With r²SCAN, we obtain for an O atom (neighbours In at 2.05 Å (which has 3 O), In at 2.08 Å (5 O), In at 2.22 Å (6 O); 3.63 Å from the defect) at an O vacancy (charge +1; the missing O was bonded to 2 In and 2 Zn; nearest metals In at 2.0 Å, Zn at 2.1 Å, In at 2.2 Å, Zn at 2.6 Å and Ga at 3.6 Å) in amorphous In-Ga-Zn oxide (In:Ga:Zn = 5:1:6) (remark: not checked against measurements; a learned potential made the glass; this form is never the stable one in HSE06) a ¹⁷O isotropic hyperfine coupling constant of -32.9 MHz, a ¹⁷O HFC tensor principal value of least magnitude of -20.4 MHz, a ¹⁷O HFC tensor principal value of intermediate magnitude of -20.8 MHz and a ¹⁷O hyperfine coupling Azz (largest-magnitude principal value) of -57.3 MHz.

With LAK on r2SCAN geometries, we obtain for an O atom (neighbours Ga at 1.84 Å (which has 4 O), Ga at 1.89 Å (3 O), Zn at 1.92 Å (5 O); 2.82 Å from the defect) at an O vacancy (charge +1; the missing O was bonded to 1 In and 3 Ga; nearest metals Ga at 2.0 Å, Ga at 2.3 Å, Ga at 2.4 Å, In at 2.5 Å and Ga at 3.7 Å) in amorphous InGaZnO4 (remark: not checked against measurements; a learned potential made the glass; it may ionize in a larger cell; this form is never the stable one in HSE06) a ¹⁷O isotropic hyperfine coupling constant of -63.3 MHz, a ¹⁷O HFC tensor principal value of least magnitude of -55.7 MHz, a ¹⁷O HFC tensor principal value of intermediate magnitude of -55.8 MHz and a ¹⁷O hyperfine coupling Azz (largest-magnitude principal value) of -78.6 MHz.

With r²SCAN, we obtain for an O atom (neighbours Ga at 1.86 Å (which has 3 O), Ga at 1.96 Å (5 O), Ga at 2.05 Å (6 O), Ga at 2.19 Å (5 O); 2.83 Å from the defect) at an O vacancy (charge +1; the missing O was bonded to 3 Ga; nearest metals Ga at 1.8 Å, Ga at 2.0 Å, Ga at 2.3 Å, Ga at 3.2 Å and Ga at 3.7 Å) in amorphous Ga-Zn oxide (Ga:Zn = 5:1) (remark: not checked against measurements; a learned potential made the glass; this form is never the stable one in HSE06) a ¹⁷O isotropic hyperfine coupling constant of -63.4 MHz, a ¹⁷O HFC tensor principal value of least magnitude of -53.9 MHz, a ¹⁷O HFC tensor principal value of intermediate magnitude of -54.1 MHz and a ¹⁷O hyperfine coupling Azz (largest-magnitude principal value) of -82.2 MHz.

Calculations on an O atom (neighbours Ga at 1.87 Å (which has 3 O), Ga at 1.87 Å (4 O), Ga at 1.96 Å (4 O); 3.08 Å from the defect) at an O vacancy (charge +1; the missing O was bonded to 2 In and 2 Ga; nearest metals Ga at 1.8 Å, Ga at 2.1 Å, In at 2.2 Å, In at 2.5 Å and Zn at 3.3 Å) in amorphous In-Ga-Zn-O (In:Ga:Zn = 2:3:1) with LAK on r2SCAN geometries (remark: not checked against measurements; a learned potential made the glass; this form is never the stable one in HSE06) yield a ¹⁷O isotropic hyperfine coupling constant of -58.1 MHz, a ¹⁷O HFC tensor principal value of least magnitude of -50.6 MHz, a ¹⁷O HFC tensor principal value of intermediate magnitude of -50.7 MHz and a ¹⁷O hyperfine coupling Azz (largest-magnitude principal value) of -72.9 MHz.

With LAK on r2SCAN geometries, we obtain for an O atom (neighbours Ga at 1.82 Å (which has 4 O), Ga at 1.90 Å (3 O), In at 2.14 Å (4 O); 2.92 Å from the defect) at an O vacancy (charge +1; the missing O was bonded to 3 Ga; nearest metals Ga at 1.9 Å, Ga at 2.1 Å, Ga at 2.3 Å, Ga at 3.3 Å and In at 3.4 Å) in amorphous indium-gallium oxide (1:1 In:Ga) (remark: not checked against measurements; a learned potential made the glass; the structure isn't a minimum in HSE06; it may ionize in a larger cell; this form is never the stable one in HSE06) a ¹⁷O isotropic hyperfine coupling constant of -70.1 MHz, a ¹⁷O HFC tensor principal value of least magnitude of -61.9 MHz, a ¹⁷O HFC tensor principal value of intermediate magnitude of -62.0 MHz and a ¹⁷O hyperfine coupling Azz (largest-magnitude principal value) of -86.4 MHz.

Calculations on an O atom (neighbours Ga at 1.90 Å (which has 4 O), Ga at 1.91 Å (5 O), Ga at 1.95 Å (4 O); 2.4 Å from the defect) at interstitial H (charge 0; as H on metal; nearest metals Ga at 1.8 Å, Ga at 1.9 Å, Ga at 2.4 Å, Ga at 2.9 Å and Ga at 3.0 Å) in Ga2O3 (amorphous) with r²SCAN (remark: a learned potential made the glass; the structure isn't a minimum in HSE06; this form is never the stable one in HSE06) yield a ¹⁷O isotropic hyperfine coupling constant of -58.9 MHz, a ¹⁷O HFC tensor principal value of least magnitude of -46.1 MHz, a ¹⁷O HFC tensor principal value of intermediate magnitude of -46.4 MHz and a ¹⁷O hyperfine coupling Azz (largest-magnitude principal value) of -84.1 MHz.

With HSE06 on r2SCAN geometries, we obtain for an O atom (neighbours Ga at 1.87 Å (which has 3 O), Zn at 1.97 Å (4 O), In at 2.16 Å (5 O), Zn at 2.32 Å (5 O); 3.04 Å from the defect) at an O vacancy (charge +1; the missing O was bonded to 2 Ga and 1 Zn; nearest metals Ga at 1.6 Å, Ga at 2.0 Å, Zn at 2.3 Å, Zn at 3.5 Å and Ga at 3.6 Å) in amorphous In-Ga-Zn-O (In:Ga:Zn = 1:1:2) (remark: not checked against measurements; a learned potential made the glass; this form is never the stable one in HSE06) a ¹⁷O isotropic hyperfine coupling constant of -40.0 MHz, a ¹⁷O HFC tensor principal value of least magnitude of -26.6 MHz, a ¹⁷O HFC tensor principal value of intermediate magnitude of -26.8 MHz and a ¹⁷O hyperfine coupling Azz (largest-magnitude principal value) of -66.6 MHz.

With LAK on r2SCAN geometries, we obtain for an O atom (neighbours Ga at 1.85 Å (which has 3 O), In at 2.11 Å (6 O), Ga at 2.14 Å (6 O), In at 2.27 Å (6 O); 3.99 Å from the defect) at an O vacancy holding one H (charge 0; as H on metal; the missing O was bonded to 1 In and 2 Ga; nearest metals Ga at 1.6 Å, Ga at 1.7 Å, In at 2.9 Å, Ga at 3.1 Å and Ga at 3.2 Å) in amorphous indium-gallium oxide (1:2 In:Ga) (remark: not checked against measurements; a learned potential made the glass; this form is never the stable one in HSE06) a ¹⁷O isotropic hyperfine coupling constant of -39.7 MHz, a ¹⁷O HFC tensor principal value of least magnitude of -28.5 MHz, a ¹⁷O HFC tensor principal value of intermediate magnitude of -28.8 MHz and a ¹⁷O hyperfine coupling Azz (largest-magnitude principal value) of -61.8 MHz.

With r²SCAN, we obtain for an O atom (neighbours Ga at 1.85 Å (which has 4 O), Ga at 1.92 Å (4 O), Ga at 1.95 Å (4 O); 3.16 Å from the defect) at an O vacancy (charge +1; the missing O was bonded to 1 In and 2 Ga; nearest metals Ga at 1.9 Å, In at 2.2 Å, Ga at 2.4 Å, Ga at 3.4 Å and Ga at 3.7 Å) in amorphous indium-gallium oxide (1:5 In:Ga) (remark: not checked against measurements; a learned potential made the glass; this form is never the stable one in HSE06) a ¹⁷O isotropic hyperfine coupling constant of -47.5 MHz, a ¹⁷O HFC tensor principal value of least magnitude of -41.1 MHz, a ¹⁷O HFC tensor principal value of intermediate magnitude of -41.3 MHz and a ¹⁷O hyperfine coupling Azz (largest-magnitude principal value) of -60.2 MHz.

Calculations on an O atom (neighbours Ga at 1.86 Å (which has 4 O), Zn at 2.00 Å (4 O), In at 2.23 Å (5 O); H at 2.20 Å; 2.2 Å from the defect) at interstitial H (charge 0; as H on metal; nearest metals Zn at 1.7 Å, Zn at 1.9 Å, In at 2.7 Å, Ga at 3.1 Å and In at 3.3 Å) in amorphous In-Ga-Zn-O (In:Ga:Zn = 3:1:2) with HSE06 on r2SCAN geometries (remark: a learned potential made the glass; the structure isn't a minimum in HSE06; this form is never the stable one in HSE06) yield a ¹⁷O isotropic hyperfine coupling constant of -70.0 MHz, a ¹⁷O HFC tensor principal value of least magnitude of -36.0 MHz, a ¹⁷O HFC tensor principal value of intermediate magnitude of -37.0 MHz and a ¹⁷O hyperfine coupling Azz (largest-magnitude principal value) of -137 MHz.

Calculations on an O atom (neighbours Ga at 1.92 Å (which has 3 O), Zn at 2.01 Å (5 O), Zn at 2.07 Å (4 O), In at 2.26 Å (6 O); 3.02 Å from the defect) at an O vacancy holding one H (charge 0; as H on metal; the missing O was bonded to 1 In, 1 Ga and 1 Zn; nearest metals Zn at 1.8 Å, Ga at 1.8 Å, In at 2.5 Å, Ga at 3.1 Å and Zn at 3.2 Å) in amorphous In-Ga-Zn-O (In:Ga:Zn = 1:3:2) with r²SCAN (remark: not checked against measurements; a learned potential made the glass; this form is never the stable one in HSE06) yield a ¹⁷O isotropic hyperfine coupling constant of -60.4 MHz, a ¹⁷O HFC tensor principal value of least magnitude of -50.2 MHz, a ¹⁷O HFC tensor principal value of intermediate magnitude of -50.4 MHz and a ¹⁷O hyperfine coupling Azz (largest-magnitude principal value) of -80.7 MHz.

Calculations on an O atom (neighbours Ga at 1.86 Å (which has 4 O), Ga at 1.86 Å (4 O), Ga at 1.99 Å (4 O); 2.73 Å from the defect) at an O vacancy (charge +1; the missing O was bonded to 2 Ga and 1 Zn; nearest metals Zn at 1.6 Å, Ga at 1.7 Å, Ga at 3.1 Å, Ga at 3.3 Å and Ga at 3.3 Å) in amorphous gallium-zinc oxide (2:1 Ga:Zn) with HSE06 on r2SCAN geometries (remark: not checked against measurements; a learned potential made the glass; this form is never the stable one in HSE06) yield a ¹⁷O isotropic hyperfine coupling constant of -118 MHz, a ¹⁷O HFC tensor principal value of least magnitude of -109 MHz, a ¹⁷O HFC tensor principal value of intermediate magnitude of -109 MHz and a ¹⁷O hyperfine coupling Azz (largest-magnitude principal value) of -138 MHz.

Calculations on an O atom (neighbours Zn at 1.95 Å (which has 4 O), In at 2.04 Å (5 O), In at 2.05 Å (4 O); 5.42 Å from the defect) at an O vacancy holding one H (charge 0; as H on metal; the missing O was bonded to 1 In and 2 Zn; nearest metals Zn at 1.8 Å, Zn at 2.0 Å, In at 2.1 Å, In at 3.2 Å and Zn at 3.3 Å) in amorphous indium-zinc oxide (1:2 In:Zn) with LAK on r2SCAN geometries (remark: not checked against measurements; a learned potential made the glass; it may ionize in a larger cell; this form is never the stable one in HSE06) yield a ¹⁷O isotropic hyperfine coupling constant of -70.3 MHz, a ¹⁷O HFC tensor principal value of least magnitude of -60.1 MHz, a ¹⁷O HFC tensor principal value of intermediate magnitude of -60.3 MHz and a ¹⁷O hyperfine coupling Azz (largest-magnitude principal value) of -90.6 MHz.

Calculations on an O atom (neighbours Ga at 1.90 Å (which has 4 O), Zn at 1.99 Å (4 O), Zn at 2.00 Å (4 O), Zn at 2.04 Å (3 O); 3.24 Å from the defect) at an O vacancy holding one H (charge 0; as H on metal; the missing O was bonded to 1 Ga and 2 Zn; nearest metals Ga at 1.6 Å, Zn at 1.7 Å, Zn at 2.3 Å, Ga at 3.2 Å and Ga at 3.4 Å) in amorphous gallium-zinc oxide (1:1 Ga:Zn) with r²SCAN (remark: not checked against measurements; a learned potential made the glass; this form is never the stable one in HSE06) yield a ¹⁷O isotropic hyperfine coupling constant of -28.7 MHz, a ¹⁷O HFC tensor principal value of least magnitude of -20.5 MHz, a ¹⁷O HFC tensor principal value of intermediate magnitude of -20.5 MHz and a ¹⁷O hyperfine coupling Azz (largest-magnitude principal value) of -45.2 MHz.

With r²SCAN, we obtain for an O atom (neighbours Ga at 1.90 Å (which has 4 O), In at 2.15 Å (5 O), In at 2.15 Å (4 O), Zn at 2.21 Å (5 O); 2.62 Å from the defect) at an O vacancy (charge +1; the missing O was bonded to 1 In and 2 Ga; nearest metals In at 1.4 Å, Ga at 1.8 Å, Ga at 3.2 Å, Ga at 3.3 Å and Ga at 3.4 Å) in amorphous In-Ga-Zn-O (In:Ga:Zn = 1:4:1) (remark: not checked against measurements; a learned potential made the glass; this form is never the stable one in HSE06) a ¹⁷O isotropic hyperfine coupling constant of -39.7 MHz, a ¹⁷O HFC tensor principal value of least magnitude of -28.3 MHz, a ¹⁷O HFC tensor principal value of intermediate magnitude of -28.3 MHz and a ¹⁷O hyperfine coupling Azz (largest-magnitude principal value) of -62.4 MHz.

With LAK on r2SCAN geometries, we obtain for an O atom (neighbours In at 2.19 Å (which has 5 O), In at 2.19 Å (6 O), In at 2.23 Å (4 O), In at 2.38 Å (6 O); 2.92 Å from the defect) at an O vacancy (charge +1; the missing O was bonded to 4 In; nearest metals In at 1.9 Å, In at 2.1 Å, In at 2.4 Å, In at 2.9 Å and In at 3.7 Å) in amorphous indium-zinc oxide (5:1 In:Zn) (remark: not checked against measurements; a learned potential made the glass; it may ionize in a larger cell; this form is never the stable one in HSE06) a ¹⁷O isotropic hyperfine coupling constant of -83.0 MHz, a ¹⁷O HFC tensor principal value of least magnitude of -71.0 MHz, a ¹⁷O HFC tensor principal value of intermediate magnitude of -72.0 MHz and a ¹⁷O hyperfine coupling Azz (largest-magnitude principal value) of -106 MHz.

Calculations on an O atom (neighbours Zn at 2.10 Å (which has 5 O), In at 2.14 Å (5 O), In at 2.17 Å (5 O), In at 2.19 Å (5 O); 3.12 Å from the defect) at an O vacancy (charge +1; the missing O was bonded to 2 In and 2 Zn; nearest metals In at 2.0 Å, Zn at 2.4 Å, In at 2.5 Å, Zn at 2.7 Å and Zn at 2.8 Å) in amorphous indium-zinc oxide (1:3 In:Zn) with r²SCAN (remark: not checked against measurements; a learned potential made the glass; it may ionize in a larger cell; this form is never the stable one in HSE06) yield a ¹⁷O isotropic hyperfine coupling constant of -38.5 MHz, a ¹⁷O HFC tensor principal value of least magnitude of -29.6 MHz, a ¹⁷O HFC tensor principal value of intermediate magnitude of -29.7 MHz and a ¹⁷O hyperfine coupling Azz (largest-magnitude principal value) of -56.0 MHz.

Calculations on an O atom (neighbours Ga at 1.90 Å (which has 3 O), Zn at 1.97 Å (4 O), Zn at 2.09 Å (5 O), Zn at 2.20 Å (4 O); 2.43 Å from the defect) at an O vacancy holding one H (charge 0; as H on metal; the missing O was bonded to 1 Ga and 2 Zn; nearest metals Ga at 1.7 Å, Zn at 1.8 Å, Zn at 2.2 Å, Zn at 2.6 Å and Ga at 3.2 Å) in amorphous In-Ga-Zn-O (In:Ga:Zn = 1:3:6) with HSE06 on r2SCAN geometries (remark: not checked against measurements; a learned potential made the glass; this form is never the stable one in HSE06) yield a ¹⁷O isotropic hyperfine coupling constant of -3.6 MHz, a ¹⁷O HFC tensor principal value of least magnitude of 3.2 MHz, a ¹⁷O HFC tensor principal value of intermediate magnitude of 3.3 MHz and a ¹⁷O hyperfine coupling Azz (largest-magnitude principal value) of -17.1 MHz.

Calculations on an O atom (neighbours Zn at 1.99 Å (which has 5 O), In at 2.07 Å (5 O), In at 2.10 Å (6 O); 3.23 Å from the defect) at an O vacancy (charge +1; the missing O was bonded to 1 In and 2 Ga; nearest metals Ga at 1.7 Å, In at 2.0 Å, Ga at 2.4 Å, Zn at 2.7 Å and Ga at 3.6 Å) in amorphous In-Ga-Zn-O (In:Ga:Zn = 1:2:1) with HSE06 on r2SCAN geometries (remark: not checked against measurements; a learned potential made the glass; this form is never the stable one in HSE06) yield a ¹⁷O isotropic hyperfine coupling constant of -26.4 MHz, a ¹⁷O HFC tensor principal value of least magnitude of -17.7 MHz, a ¹⁷O HFC tensor principal value of intermediate magnitude of -18.1 MHz and a ¹⁷O hyperfine coupling Azz (largest-magnitude principal value) of -43.3 MHz.

Calculations on an O atom (neighbours Ga at 1.87 Å (which has 4 O), Zn at 1.90 Å (3 O), Zn at 2.01 Å (5 O), Zn at 2.20 Å (5 O); 3.04 Å from the defect) at an O vacancy (charge +1; the missing O was bonded to 4 Zn; nearest metals Zn at 1.8 Å, Zn at 1.9 Å, Zn at 2.0 Å, Zn at 2.4 Å and Zn at 3.1 Å) in amorphous gallium-zinc oxide (1:5 Ga:Zn) with LAK on r2SCAN geometries (remark: not checked against measurements; a learned potential made the glass; this form is never the stable one in HSE06) yield a ¹⁷O isotropic hyperfine coupling constant of -36.1 MHz, a ¹⁷O HFC tensor principal value of least magnitude of -26.1 MHz, a ¹⁷O HFC tensor principal value of intermediate magnitude of -26.4 MHz and a ¹⁷O hyperfine coupling Azz (largest-magnitude principal value) of -55.8 MHz.

With HSE06 on r2SCAN geometries, we obtain for an O atom (neighbours Zn at 1.97 Å (which has 4 O), Zn at 1.99 Å (5 O), In at 2.21 Å (6 O), In at 2.29 Å (6 O); 2.65 Å from the defect) at interstitial H (charge 0; as H on metal; nearest metals Zn at 1.8 Å, Zn at 1.8 Å, Zn at 2.9 Å, Zn at 3.1 Å and In at 3.6 Å) in amorphous indium-zinc oxide (1:1 In:Zn) (remark: a learned potential made the glass; this form is never the stable one in HSE06) a ¹⁷O isotropic hyperfine coupling constant of -15.8 MHz, a ¹⁷O HFC tensor principal value of least magnitude of -3.8 MHz, a ¹⁷O HFC tensor principal value of intermediate magnitude of -3.9 MHz and a ¹⁷O hyperfine coupling Azz (largest-magnitude principal value) of -39.7 MHz.

Calculations on an O atom (neighbours Ga at 1.85 Å (which has 3 O), Ga at 1.89 Å (4 O), In at 2.24 Å (4 O); 2.6 Å from the defect) at an O vacancy holding one H (charge 0; as H on metal; the missing O was bonded to 2 In, 1 Ga and 1 Zn; nearest metals In at 2.0 Å, In at 2.1 Å, In at 2.5 Å, Zn at 2.6 Å and Ga at 3.2 Å) in amorphous In-Ga-Zn oxide (In:Ga:Zn = 3:1:1) with HSE06 on r2SCAN geometries (remark: not checked against measurements; a learned potential made the glass; this form is never the stable one in HSE06) yield a ¹⁷O isotropic hyperfine coupling constant of -51.8 MHz, a ¹⁷O HFC tensor principal value of least magnitude of -42.9 MHz, a ¹⁷O HFC tensor principal value of intermediate magnitude of -43.6 MHz and a ¹⁷O hyperfine coupling Azz (largest-magnitude principal value) of -68.9 MHz.

With r²SCAN, we obtain for an O atom (neighbours Ga at 1.83 Å (which has 3 O), Zn at 1.92 Å (4 O), Zn at 1.97 Å (4 O); 3.63 Å from the defect) at an O vacancy holding one H (charge 0; as H on metal; the missing O was bonded to 1 Ga and 3 Zn; nearest metals Ga at 2.0 Å, Zn at 2.0 Å, Zn at 2.3 Å, Zn at 2.6 Å and Ga at 3.5 Å) in amorphous gallium-zinc oxide (1:2 Ga:Zn) (remark: not checked against measurements; a learned potential made the glass; this form is never the stable one in HSE06) a ¹⁷O isotropic hyperfine coupling constant of -75.0 MHz, a ¹⁷O HFC tensor principal value of least magnitude of -61.0 MHz, a ¹⁷O HFC tensor principal value of intermediate magnitude of -62.0 MHz and a ¹⁷O hyperfine coupling Azz (largest-magnitude principal value) of -101 MHz.

Calculations on an O atom (neighbours Ga at 2.02 Å (which has 4 O), In at 2.16 Å (5 O), In at 2.22 Å (5 O), In at 2.26 Å (5 O); 2.65 Å from the defect) at an O vacancy (charge +1; the missing O was bonded to 4 In; nearest metals In at 2.2 Å, In at 2.3 Å, In at 2.3 Å, In at 2.4 Å and In at 3.6 Å) in amorphous indium-gallium oxide (3:1 In:Ga) with r²SCAN (remark: not checked against measurements; a learned potential made the glass; it may ionize in a larger cell; this form is never the stable one in HSE06) yield a ¹⁷O isotropic hyperfine coupling constant of -63.5 MHz, a ¹⁷O HFC tensor principal value of least magnitude of -56.2 MHz, a ¹⁷O HFC tensor principal value of intermediate magnitude of -57.0 MHz and a ¹⁷O hyperfine coupling Azz (largest-magnitude principal value) of -77.5 MHz.

Calculations on an O atom (neighbours Ga at 1.86 Å (which has 3 O), Zn at 1.98 Å (4 O), In at 2.21 Å (6 O), In at 2.23 Å (6 O); 3.27 Å from the defect) at an O vacancy (charge +1; the missing O was bonded to 3 In and 1 Ga; nearest metals Ga at 1.8 Å, In at 2.3 Å, In at 2.6 Å, In at 2.7 Å and In at 3.7 Å) in amorphous In-Ga-Zn-O (In:Ga:Zn = 3:2:1) with LAK on r2SCAN geometries (remark: not checked against measurements; a learned potential made the glass; this form is never the stable one in HSE06) yield a ¹⁷O isotropic hyperfine coupling constant of -33.4 MHz, a ¹⁷O HFC tensor principal value of least magnitude of -26.0 MHz, a ¹⁷O HFC tensor principal value of intermediate magnitude of -26.3 MHz and a ¹⁷O hyperfine coupling Azz (largest-magnitude principal value) of -47.9 MHz.

With HSE06 on r2SCAN geometries, we obtain for an O atom (neighbours Zn at 2.02 Å (which has 5 O), In at 2.15 Å (6 O), In at 2.22 Å (6 O), In at 2.22 Å (6 O); 2.43 Å from the defect) at interstitial H (charge 0; as H on metal; nearest metals Zn at 1.7 Å, In at 2.7 Å, In at 2.9 Å, Zn at 2.9 Å and In at 3.5 Å) in amorphous In-Ga-Zn-O (In:Ga:Zn = 5:1:3) (remark: a learned potential made the glass; the structure isn't a minimum in HSE06; this form is never the stable one in HSE06) a ¹⁷O isotropic hyperfine coupling constant of -42.9 MHz, a ¹⁷O HFC tensor principal value of least magnitude of -24.0 MHz, a ¹⁷O HFC tensor principal value of intermediate magnitude of -24.3 MHz and a ¹⁷O hyperfine coupling Azz (largest-magnitude principal value) of -80.3 MHz.

Calculations on an O atom (neighbours Ga at 1.89 Å (which has 3 O), Zn at 2.04 Å (4 O), In at 2.13 Å (4 O), In at 2.46 Å (6 O); 2.41 Å from the defect) at an O vacancy (charge +1; the missing O was bonded to 1 In, 1 Ga and 1 Zn; nearest metals Ga at 1.8 Å, Zn at 1.9 Å, In at 2.4 Å, Zn at 3.3 Å and Zn at 3.4 Å) in amorphous In-Ga-Zn-O (In:Ga:Zn = 2:1:2) with r²SCAN (remark: not checked against measurements; a learned potential made the glass; this form is never the stable one in HSE06) yield a ¹⁷O isotropic hyperfine coupling constant of -36.3 MHz, a ¹⁷O HFC tensor principal value of least magnitude of -24.5 MHz, a ¹⁷O HFC tensor principal value of intermediate magnitude of -24.6 MHz and a ¹⁷O hyperfine coupling Azz (largest-magnitude principal value) of -60.0 MHz.

With r²SCAN, we obtain for an O atom (neighbours Ga at 1.86 Å (which has 4 O), Ga at 1.91 Å (5 O), In at 2.32 Å (6 O); 2.77 Å from the defect) at an O vacancy (charge +1; the missing O was bonded to 2 In and 2 Ga; nearest metals Ga at 1.8 Å, Ga at 1.9 Å, In at 2.6 Å, In at 2.9 Å and Ga at 3.4 Å) in amorphous In-Ga oxide (In:Ga = 2:1) (remark: not checked against measurements; a learned potential made the glass; this form is never the stable one in HSE06) a ¹⁷O isotropic hyperfine coupling constant of -29.1 MHz, a ¹⁷O HFC tensor principal value of least magnitude of -18.9 MHz, a ¹⁷O HFC tensor principal value of intermediate magnitude of -19.1 MHz and a ¹⁷O hyperfine coupling Azz (largest-magnitude principal value) of -49.5 MHz.